{"formula": "Rh(Me-amd)(CO)2 adsorbed on Al/Rh-terminated RhAl(110)", "case": "Me-amd: N,N'-dimethylacetamidinate", "xc": "rev-vdW-DF2", "shortest Rh–Al bond length between adsorbate and surface [Å]": 2.39, "shortest bond from adsorbate Rh to surface Rh [Å]": 2.80, "shortest N–Al bond length between adsorbate and surface [Å]": 2.02, "shortest N–Rh bond length between adsorbate and surface [Å]": 2.17, "shortest C–Rh bond length between adsorbate and surface [Å]": 1.98, "max. C-N bond length (adsorbate) [Å]": 1.49}